r2SCAN run on HfZrTi2N4 (space group P2/m) finished: occupation n_2p per N atom = 4.2, occupied N 2p band centre relative to EF = -5.51 eV
r2SCAN+rVV10 run on triclinic C6H8F5NS (space group P-1, #2) finished: occupation n_2p per C atom = 2.8, DOS-weighted average of E − E_VBM over occupied C 2p states = -4.23 eV, occupation n_1s per H atom = 0.6, DOS-weighted average of E − E_VBM over occupied H 1s states = -5.12 eV, occupation n_2p per N atom = 3.5, DOS-weighted average of E − E_VBM over occupied N 2p states = -6.06 eV
r2SCAN+rVV10 run on C6H6CrN4S2 (space group P212121) finished: occupation n_1s per H atom = 0.6, DOS-weighted average of E − E_VBM over occupied H 1s states = -7.81 eV, occupation n_3p per S atom = 4.3, DOS-weighted average of E − E_VBM over occupied S 3p states = -3.63 eV
r2SCAN run on Mn5Ru3 (space group Pmmm) finished: occupation n_3d per Mn atom = 5.5, occupied Mn 3d band centre relative to EF = -3.06 eV, occupation n_4d per Ru atom = 7.5, occupied Ru 4d band centre relative to EF = -2.58 eV
r2SCAN+rVV10 run on C20H20CoN2O8 (space group P-1) finished: occupation n_2p per C atom = 2.6, DOS-weighted average of E − E_VBM over occupied C 2p states = -6.04 eV, occupation n_2p per O atom = 4.7, DOS-weighted average of E − E_VBM over occupied O 2p states = -4.83 eV
r2SCAN run on Sc6Ru5In (space group Immm) finished: occupation n_5p per In atom = 2.5, occupied In 5p band centre relative to EF = -2.40 eV
r2SCAN run on tetragonal Cs8Fr (space group I4/mmm, #139) finished: occupation n_5p per Cs atom = 6.0, occupied Cs 5p band centre relative to EF = -11.28 eV
r2SCAN run on tetragonal GaNiV2 (space group P4/mmm, #123) finished: occupation n_3d per V atom = 4.0, occupied V 3d band centre relative to EF = -1.66 eV, occupation n_3d per Ni atom = 8.8, occupied Ni 3d band centre relative to EF = -2.04 eV, occupation n_4s per Ga atom = 1.2, occupied Ga 4s band centre relative to EF = -7.34 eV
r2SCAN run on Na2HgGe2S6 (space group Cc) finished: occupation n_5d per Hg atom = 9.9, DOS-weighted average of E − E_VBM over occupied Hg 5d states = -5.90 eV, occupation n_4s per Ge atom = 1.2, DOS-weighted average of E − E_VBM over occupied Ge 4s states = -9.99 eV, occupation n_4p per Ge atom = 2.2, occupation n_3p per S atom = 4.8
r2SCAN run on tetragonal Ge2MnNi9 (space group P4/mmm, #123) finished: occupation n_4p per Ge atom = 3.1, occupied Ge 4p band centre relative to EF = -4.97 eV
r2SCAN run on cubic Cl8InLi5 (space group F-43m, #216) finished: occupation n_5s per In atom = 0.8, DOS-weighted average of E − E_VBM over occupied In 5s states = -6.48 eV, occupation n_5p per In atom = 1.3, occupation n_3p per Cl atom = 5.6, DOS-weighted average of E − E_VBM over occupied Cl 3p states = -1.32 eV
r2SCAN+rVV10 run on rhombohedral Np3S8Tl3Zr (space group R-3m, #166) finished: occupation n_4d per Zr atom = 2.5, occupation n_3p per S atom = 4.6, DOS-weighted average of E − E_VBM over occupied S 3p states = -3.59 eV
r2SCAN run on hexagonal AuC2InZr4 (space group P-6m2, #187) finished: occupation n_5p per In atom = 2.2, occupied In 5p band centre relative to EF = -2.23 eV, occupation n_2p per C atom = 3.3, occupied C 2p band centre relative to EF = -3.22 eV
r2SCAN run on tetragonal Au8YZn4 (space group I4/mmm, #139) finished: occupation n_4d per Y atom = 2.2, occupied Y 4d band centre relative to EF = -3.30 eV, occupation n_5d per Au atom = 9.8, occupied Au 5d band centre relative to EF = -4.85 eV, occupation n_3d per Zn atom = 10, occupied Zn 3d band centre relative to EF = -7.87 eV
r2SCAN run on tetragonal MnPt9Sb2 (space group P4/mmm, #123) finished: occupation n_5p per Sb atom = 3.0, occupied Sb 5p band centre relative to EF = -6.09 eV
r2SCAN run on orthorhombic GaSc3Zn (space group Cmcm, #63) finished: occupation n_3d per Sc atom = 1.9, occupied Sc 3d band centre relative to EF = -1.43 eV, occupation n_3d per Zn atom = 9.9, occupied Zn 3d band centre relative to EF = -7.37 eV, occupation n_4s per Ga atom = 1.3, occupied Ga 4s band centre relative to EF = -6.58 eV
r2SCAN+rVV10 run on paraelectric thiourea (thiocarbamide) finished: occupation n_2p per C atom = 1.9, DOS-weighted average of E − E_VBM over occupied C 2p states = -6.30 eV, occupation n_1s per H atom = 0.5, DOS-weighted average of E − E_VBM over occupied H 1s states = -8.31 eV, occupation n_2p per N atom = 4.0, DOS-weighted average of E − E_VBM over occupied N 2p states = -6.11 eV
r2SCAN run on orthorhombic BBeW2 (space group Amm2, #38) finished: occupation n_5d per W atom = 4.9, occupied W 5d band centre relative to EF = -3.79 eV, occupation n_2p per B atom = 2.6, occupied B 2p band centre relative to EF = -5.04 eV
r2SCAN run on tetragonal La2O5Tc (space group I4/m, #87) finished: occupation n_5d per La atom = 1.1, DOS-weighted average of E − E_VBM over occupied La 5d states = -3.20 eV, occupation n_4f per La atom = 0.2, DOS-weighted average of E − E_VBM over occupied La 4f states = -2.10 eV, occupation n_4d per Tc atom = 4.9, DOS-weighted average of E − E_VBM over occupied Tc 4d states = -4.07 eV
r2SCAN run on NaLiS (space group P4/nmm) finished: occupation n_3p per S atom = 5.4, DOS-weighted average of E − E_VBM over occupied S 3p states = -1.21 eV
r2SCAN+rVV10 run on orthorhombic AsBi3S6 (space group Cmc21, #36) finished: occupation n_3p per S atom = 4.6, DOS-weighted average of E − E_VBM over occupied S 3p states = -2.34 eV
r2SCAN run on orthorhombic BaCaCuSi3 (space group Fmmm, #69) finished: occupation n_5p per Ba atom = 6.0, occupied Ba 5p band centre relative to EF = -13.24 eV, occupation n_3d per Cu atom = 9.8, occupied Cu 3d band centre relative to EF = -3.33 eV, occupation n_3p per Si atom = 3.5, occupied Si 3p band centre relative to EF = -2.69 eV
r2SCAN+rVV10 run on Ba3Si2P4 (space group C2/c) finished: occupation n_5p per Ba atom = 6.0, DOS-weighted average of E − E_VBM over occupied Ba 5p states = -13.20 eV, occupation n_3p per Si atom = 2.6, occupation n_3p per P atom = 4.4, DOS-weighted average of E − E_VBM over occupied P 3p states = -1.96 eV
r2SCAN run on trigonal Ge2LaNi2Y (space group P-3m1, #164) finished: occupation n_5d per La atom = 2.1, occupied La 5d band centre relative to EF = -2.21 eV, occupation n_4f per La atom = 0.2, occupied La 4f band centre relative to EF = -1.34 eV, occupation n_4d per Y atom = 2.0, occupied Y 4d band centre relative to EF = -2.44 eV
r2SCAN+rVV10 run on orthorhombic C10H4F2O2S (space group Pnma, #62) finished: occupation n_2p per C atom = 2.5, DOS-weighted average of E − E_VBM over occupied C 2p states = -5.52 eV, occupation n_1s per H atom = 0.6, DOS-weighted average of E − E_VBM over occupied H 1s states = -6.64 eV, occupation n_2p per O atom = 4.1, DOS-weighted average of E − E_VBM over occupied O 2p states = -6.02 eV
r2SCAN run on Eu2BiVO6 (space group Cmc21) finished: occupation n_6p per Bi atom = 1.4, DOS-weighted average of E − E_VBM over occupied Bi 6p states = -6.14 eV, occupation n_3d per V atom = 3.0, DOS-weighted average of E − E_VBM over occupied V 3d states = -6.01 eV, occupation n_2p per O atom = 4.8, DOS-weighted average of E − E_VBM over occupied O 2p states = -5.33 eV
r2SCAN+rVV10 run on trigonal bismuth triselenide (Bi2Se3) (space group P-3m1, #164) finished: occupation n_6s per Bi atom = 2.0, DOS-weighted average of E − E_VBM over occupied Bi 6s states = -10.42 eV, occupation n_6p per Bi atom = 2.3, occupation n_4p per Se atom = 4.5, DOS-weighted average of E − E_VBM over occupied Se 4p states = -2.35 eV
r2SCAN run on hexagonal BInTa2 (space group P63/mmc, #194) finished: occupation n_5d per Ta atom = 3.9, occupied Ta 5d band centre relative to EF = -2.73 eV, occupation n_5s per In atom = 1.1, occupied In 5s band centre relative to EF = -5.80 eV, occupation n_5p per In atom = 2.2, occupied In 5p band centre relative to EF = -3.24 eV
r2SCAN run on Ca5In4Ga (space group P4/mmm) finished: occupation n_4p per Ga atom = 2.7, occupied Ga 4p band centre relative to EF = -1.44 eV
r2SCAN run on monoclinic Co2Ga2La2N (space group C2/m, #12) finished: occupation n_4s per Ga atom = 1.2, occupied Ga 4s band centre relative to EF = -6.52 eV, occupation n_4p per Ga atom = 2.2, occupied Ga 4p band centre relative to EF = -2.13 eV, occupation n_2p per N atom = 4.0, occupied N 2p band centre relative to EF = -4.45 eV
r2SCAN run on cubic Fe2TaZn (space group Fm-3m, #225) finished: occupation n_5d per Ta atom = 4.4, occupied Ta 5d band centre relative to EF = -2.15 eV, occupation n_3d per Fe atom = 6.8, occupied Fe 3d band centre relative to EF = -2.02 eV, occupation n_3d per Zn atom = 9.9, occupied Zn 3d band centre relative to EF = -6.98 eV
r2SCAN+rVV10 run on Bi9Sb (space group Cm) finished: occupation n_5p per Sb atom = 3.3, occupied Sb 5p band centre relative to EF = -2.75 eV